Simulation summary

According to r²SCAN, a (110)-oriented surface of Sc3HfCu2 (P4mm) (film thickness 9.0 Å) (remark: doubtful) has a WF of 3.37 eV.
According to rMS-RPBEl, the (110) surface of VPt4 (I4/m) (13.0 Å film) (remark: doubtful: it includes the strain energy of another functional's geometry) has a specific surface energy of 2.37 J m⁻².
At the r²SCAN+rVV10 level, a neutral S-site vacancy (next to 1 Cr and 2 In) in a sheet of InCrS3 (20-atom supercell) (remark: doubtful) shows a VBM depth below vacuum of 6.23 eV.
According to SevenNet-0 (machine-learned potential), CaY2O4 (Fd-3m) has a modulus of rigidity (Hill average) of 42.72 GPa, a VRH-averaged elastic modulus E of 113.3 GPa, an elastic stiffness constant C11 of 150.4 GPa, an elastic stiffness constant C12 of 87.96 GPa, an elastic stiffness constant C44 of 52.69 GPa and a Voigt-Reuss-Hill Poisson ratio ν_VRH of 0.326.
According to r²SCAN+D4, a (100)-oriented surface of Cs2CuAuI6 (I4/mmm) (film thickness 8.1 Å) has an electron affinity of 4.82 eV.
At the PBEsol level, a (11-20)-oriented surface of BaPt3 (R-3m) (film thickness 6.8 Å) shows an average DOS within approximately ±0.2 eV of the Fermi level of 0.801 states/eV per atom.
At the SevenNet-0 (machine-learned potential) level, BaCa3O4 (Pm-3m) (remark: doubtful: the cell and its end members may not have kept one structure) shows an energy relative to the composition-weighted average of BaO and CaO in their Fm-3m forms of 186.4 meV/atom.
According to BLYP, Ruddlesden-Popper Ba2SnO4 (I4/mmm) has a calculated widest band gap in the vicinity of the Fermi level of 2.896 eV and a calculated energy gap between occupied and unoccupied states of 2.896 eV.
According to PBEsol, Ta3TiVC5 (I4mm) has an elastic stiffness constant C33 of 712.6 GPa, an elastic stiffness constant C44 of 185.7 GPa, a Voigt-Reuss-Hill Poisson ratio ν_VRH of 0.215, a polycrystalline longitudinal sound velocity of 7.456 km/s, a transverse elastic wave velocity in the polycrystal of 4.490 km/s and a Debye characteristic temperature from elastic data of 677.5 K.
According to PET-OMat-S (machine-learned potential), BaAgCuSb2 (P4/nmm) has a bulk elastic modulus of 53 GPa.
According to OFR2, TaFePt2 (I4/mmm) has an average DOS within approximately ±0.4 eV of the Fermi level of 0.565 states/eV per atom, an electron spin polarization in an energy window around E_F of -44.48 % and a largest single-site spin moment (m_max) of 2.505 μB.
At the PBEsol level, a neutral S vacancy in La3N2S (P-3m1) (24-atom cell) shows an average DOS within approximately ±0.4 eV of the Fermi level of 0.392 states/eV per atom.